First-principles data

HSE06 gives WMoRu₃Ag₃ in Amm2 a computed electronic band gap of 0.00 eV.

M06-SX predicts that ordered CsSr₀.₅Ca₀.₅IBr₂ in I4/mmm has a cell volume per atom of 43.3 A^3/atom.

SCAN predicts that RbCuS in P6₃/mmc has a formation enthalpy of -0.81 eV/atom.

r²SCAN gives La₃AgAl₃Ge₂ in P6̄2m a lattice parameter a of 7.366 Å, a c lattice constant of 4.478 Å, a calculated density of 5.925 g/cm3 and an avg. NN distance rNN of 2.910 Å.